Q: What does rev-vdW-DF2 give for the band of the antisymmetric C-H stretch of CH3 bonded to Si (4 modes per cell) at the reacting site after the step O-H* + SiMe3Cl → O-SiMe2Cl* + CH4 on α-cristobalite SiO2(101) with 4.9 single silanols per nm² (1.6 nm² cell) (remark: not checked against measurements; the product may have lower forms)?
A: The I_IR per cell (E ⊥ surface) is 3.7 km/mol.

Q: What does rev-vdW-DF2 give for the band of the bend of OH bonded to two Al (the 2nd highest in wavenumber of 3 such; one mode per cell) at the reacting site before the step O-H* + Hf(MeCp)2Me(OMe) → O-Hf(MeCp)2(OMe)* + CH4 on hydroxylated α-Al2O3(0001), with 15.3 bridging OH per nm² (1.4 nm² cell) (remark: not checked against measurements; less sure, as it couples to atoms that were held)?
A: The I_IR per cell (E ⊥ surface) is 0.1 km/mol.

Q: What does PBEsol give for the band of the twist of SiH2 bonded to two Si (mixed with the rock of SiH3 bonded to Si; one mode per cell) at the reacting site after the step Si2H6(g) → Si2H5* + H* (at an adatom and the nearest rest atom (bare Si and bare Si)) on clean Si(111)-2×2 with adatoms (1.5 nm² cell) (remark: not checked against measurements; the product may have lower forms; rough, from few k-points)?
A: The in-plane IR intensity per cell (x + y) is 26 km/mol.

Task: estimate the rev-vdW-DF2 result for the band of the up-and-down vibration of H bonded to three Ru (one mode per cell) at the reacting site before the step Et* + H* → C2H6 (earlier: C2H6 dissociates at a bond to H) on bare Ru(0001) (1.0 nm² cell) (remark: not checked against measurements).
Answer: I_IR per cell (E ⊥ surface) 0.1 km/mol

Q: What does rev-vdW-DF2 give for the band of the N-H stretch of hydrogen-bonded NH bonded to two Si (2 modes per cell) at the reacting site after the step N-H* + SiMe2(NMe2)2 → N-SiMe(NMe2)2* + CH4 on β-Si3N4(0001) covered with NH2 (6.0 nm⁻²) and NH (6.0 nm⁻²) (computational cell 1.5 nm² in area) (remark: not checked against measurements; the product may have lower forms)?
A: The I_IR per cell (E ⊥ surface) is 45 km/mol.

Q: What does r2SCAN+rVV10 give for the band of the rock of SiH3 bonded to Si (mixed with the motion of the slab's own bonds; 4 modes per cell) at the reacting site after the step Si2H6(g) → SiH3* + SiH3* (at the two atoms of one dimer (bare Si and bare Si)) on (2×1)-reconstructed Si0.5Ge0.5(001) surface terminated with hydrogen except at the reaction site (computational cell 2.5 nm² in area) (remark: not checked against measurements; this method's intensities are noisy on Si and Ge, and weak ones by twofold or more; the product may have lower forms)?
A: The I_IR per cell (E ⊥ surface) is 1.1 km/mol.

Task: estimate the r2SCAN+rVV10 result for the band of the symmetric Mo-F stretch of F bonded to three Mo (one mode per cell) at the reacting site before the step F* + H* → HF (earlier: HF dissociates at a bond to H) on pristine Mo(110) (computational cell 1.1 nm² in area) (remark: not checked against measurements).
Answer: I_IR per cell (E ⊥ surface) 2.7 km/mol

Task: estimate the PBEsol result for the band of the Mo-Cl stretch of Cl bonded to Mo (mixed with the skeletal bend at Mo bonded to Cl, Ge and two O; one mode per cell) at the reacting site after the step Ge-H* + MoO2Cl2 → Ge-MoO2Cl* + HCl on H-terminated Ge(100)-(2×1) (one H per dimer atom) (computational cell 1.3 nm² in area) (remark: not checked against measurements; the product may have lower forms).
Answer: I_IR per cell (E ⊥ surface) 8.4 km/mol

Task: estimate the r2SCAN+rVV10 result for the band of the O-H stretch of OH bonded to Ga (one mode per cell) at the reacting site after the step H2O(g) → OH* + H* (at two bonded surface atoms (bare Ga and bare N)) on clean GaN(10-10) (1.3 nm² cell) (remark: not checked against measurements; the product may have lower forms).
Answer: I_IR per cell (E ⊥ surface) 1.0 km/mol

Q: What does rev-vdW-DF2 give for the band of the rock of CH3 bonded to Si (mixed with the antisymmetric Si-C stretch of CH3 bonded to Si; the 2nd highest in wavenumber of 3 such; 2 modes per cell) at the reacting site after the step O-H* + SiMe3(NMe2) → O-SiMe3* + HNMe2 on hydroxylated monoclinic HfO2(001), with 7.6 bridging OH per nm² (1.1 nm² cell) (remark: not checked against measurements; the product may have lower forms)?
A: The I_IR per cell (E ⊥ surface) is 9.3 km/mol.

Q: What does PBEsol give for the band of the O-H stretch of weakly hydrogen-bonded OH bonded to Al (the higher in wavenumber of 2 such; one mode per cell) on OH/H2O-terminated AlN(0001) (3:1 ratio, all surface Al atoms capped) (computational cell 1.0 nm² in area) (remark: not checked against measurements; the slab has an unscreened polarization field; rough, from few k-points)?
A: The in-plane IR intensity per cell (x + y) is 77 km/mol.

Q: What does r2SCAN+rVV10 give for the band of the S-C stretch of CH2 bonded to C and S (mixed with the skeletal bend at CH2 bonded to C and S; one mode per cell) at the reacting site after the step EtSH → SEt* + H* (EtSH dissociates at a bond to H) on pristine Cu(111) (computational cell 0.9 nm² in area) (remark: not checked against measurements; the product may have lower forms)?
A: The I_IR per cell (E ⊥ surface) is 0.2 km/mol.

Q: What does PBEsol give for the band of the Si-O stretch of O bonded to three Mg and Si (one mode per cell) at the reacting site after the step O-H* + SiMe3(NMe2) → O-SiMe3* + HNMe2 on hydroxylated MgO(111), with 13.1 bridging OH per nm² (computational cell 0.9 nm² in area) (remark: not checked against measurements; the product may have lower forms)?
A: The I_IR per cell (E ⊥ surface) is 130 km/mol.

Task: estimate the PBEsol result for the band of the bend of CH bonded to three C (mixed with the motion of the slab's own bonds; 8 modes per cell) at the reacting site before the step C-H* + SiMe3(NMe2) → C-SiMe3* + HNMe2 on (111)-oriented diamond with hydrogen termination (one H per topmost C) (computational cell 0.9 nm² in area) (remark: not checked against measurements; rough, from few k-points).
Answer: in-plane IR intensity per cell (x + y) 2.4 km/mol

Task: estimate the rev-vdW-DF2 result for the band of the antisymmetric Si-H stretch of SiH2 bonded to Si (one mode per cell) at the reacting site after the step Si2H6(g) → Si2H5* + H* (at the two atoms of one dimer (bare Si and bare Si)) on clean Si0.75Ge0.25(001)-2×1 (2.4 nm² cell) (remark: not checked against measurements; the product may have lower forms).
Answer: I_IR per cell (E ⊥ surface) 43 km/mol

Task: estimate the rev-vdW-DF2 result for the band of the bend of AsH bonded to Al and C (mixed with the skeletal bend at C bonded to As and three C; the lower in wavenumber of 2 such; one mode per cell) at the reacting site after the step AsH2C(CH3)3(g) → AsHC(CH3)3* + H* (at two bonded surface atoms (bare Al and bare As)) on clean AlAs(110) (computational cell 1.4 nm² in area) (remark: not checked against measurements; the product may have lower forms).
Answer: I_IR per cell (E ⊥ surface) 0.8 km/mol

Q: What does PBEsol give for the band of the in-plane vibration of H bonded to three Co (mixed with the up-and-down vibration of H bonded to three Co; the highest in wavenumber of 4 such; 6 modes per cell) on Co(0001), with a full layer of H in fcc hollows (computational cell 0.8 nm² in area) (remark: not checked against measurements)?
A: The I_IR per cell (E ⊥ surface) is 0.0 km/mol.

Q: What does PBEsol give for the band of the O-H stretch of OH bonded to two In (3 modes per cell) on hydroxylated bixbyite-type In2O3(111) (3.4 bridging OH nm⁻²) (computational cell 1.8 nm² in area) (remark: not checked against measurements; rough, from few k-points)?
A: The in-plane IR intensity per cell (x + y) is 1.2 km/mol.

Q: What does PBEsol give for the band of the P-H stretch of PH bonded to two In and P (4 modes per cell) on InP(100)-(2×2), ending in P dimers with one H each (computational cell 1.4 nm² in area) (remark: not checked against measurements; rough, from few k-points)?
A: The in-plane IR intensity per cell (x + y) is 8.9 km/mol.